Task: estimate the DFT-PBEsol result for a neutral vacancy on the nitrogen sublattice (next to 1 Ge and 3 Si) in Ge3 N8 Si3 (space group R-3m, no. 166) (simulation box of 28 atoms).
Answer: mean outward shift of the defect site's first shell of neighbours 0.014 Å and largest shift of a host atom 0.130 Å